At the r²SCAN level, Mg8In3 intermetallic (space group C2/m, No. 12) shows a permittivity at 633 nm (ε1) of -34 and a permittivity at 633 nm (ε2) of 19.

According to r²SCAN, Sr2Rh2Ga (space group Immm) has a permittivity at 633 nm (ε1) of 1.6 and a permittivity at 633 nm (ε2) of 13.

According to r²SCAN, the titanium gold silicide TiAuSi (space group Pnma, No. 62) has a permittivity at 633 nm (ε1) of 4.5 and a permittivity at 633 nm (ε2) of 21.

At the r²SCAN level, Ni4RhGa5 (space group P4/mmm) shows a permittivity at 633 nm (ε1) of 0.51 and a permittivity at 633 nm (ε2) of 11.

According to r²SCAN, MgAl11 intermetallic (space group P6/mmm, No. 191) has a permittivity at 633 nm (ε1) of -56 and a permittivity at 633 nm (ε2) of 19.

At the r²SCAN level, Ba2MgRh4Sn3 (space group P-4m2) shows a permittivity at 633 nm (ε1) of -1.0 and a permittivity at 633 nm (ε2) of 15.

At the r²SCAN level, Ni5RuAl6 intermetallic (space group Cmmm, No. 65) shows a permittivity at 633 nm (ε1) of -1.1 and a permittivity at 633 nm (ε2) of 10.

According to r²SCAN, Co8Ir (space group I4/mmm) has a permittivity at 633 nm (ε1) of -8.4 and a permittivity at 633 nm (ε2) of 24.

At the r²SCAN level, PrNi3In6 intermetallic (space group Pmmn, No. 59) shows a permittivity at 633 nm (ε1) of 1.5 and a permittivity at 633 nm (ε2) of 23.

According to r²SCAN, Al2Ti5C2N (space group R-3m, No. 166) has a permittivity at 633 nm (ε1) of 6.4 and a permittivity at 633 nm (ε2) of 18.

According to r²SCAN, Rh7Al intermetallic (space group Fm-3m, No. 225) has a permittivity at 633 nm (ε1) of -31 and a permittivity at 633 nm (ε2) of 25.

At the r²SCAN level, the lanthanum palladium phosphide LaPdP (space group P63/mmc, No. 194) shows a permittivity at 633 nm (ε1) of 8.8 and a permittivity at 633 nm (ε2) of 20.